Calculations on a v_{Nb} (q = 0) center (14-fold site) in Nb3VRu4 (P4/mmm) (simulation box of 32 atoms) with TM yield a density of states within about 0.4 eV of the Fermi level of 0.844 states/eV per atom.
Calculations on a Cd_{In} center in InAl5As6 (C2) (1 of 4 replaced) with DFT-HSE06 (remark: doubtful: it includes the strain energy of another functional's geometry) yield a substitution energy of 1.45 eV.